Calculated properties

formula, symmetry, system, method, remark, result
atomic O adsorbed on Ru(0001) precovered with 5.9 C2H5 per nm², -, 1.02 nm² cell, RPBE//rev-vdW-DF2, the same calculation in rev-vdW-DF2 missed its lab check on clean surfaces, formation energy (against H2O(g) and H2(g)) -0.05 eV; change in adsorption energy from the clean surface (positive if weaker) 0.13 eV
F on O's site in a stack of amorphous HfO2 between TiN(111) electrodes with 5.2 more O per nm², -, "1.9 Å from the electrode's outer plane at interface 1, at a site bonded to 1 Hf + 3 Ti, 8.6×10¹³ per cm²", LAK, one site in one model; the defect moves or rebonds away from this site; includes a wider rearrangement of the stack; another form of the defect shifts it differently; only its sign was checked against measurements, shift of the electron barrier (positive if the effective work function rises) 0.51 eV
Rh, Fm3̄m, "free-standing 0.95 nm thick (100) film, 5-layer slab", PBEsol on rescaled r2SCAN geometries, -, density of states at the Fermi level 1.37 states/(eV atom)
zinc-blende SiGe, -, "V(Si), an ordered alloy, charge +1, spin 1/2, about C3v symmetry, nucleus: Si with 4 Ge at 2.40 to 2.41 Å, 9.82 Å from the atom with the most spin, mean of 3 alike", PBEsol on HSE06 geometries, sensitive to the k-mesh, net spin on the atom (in its Voronoi cell) 0.006 electrons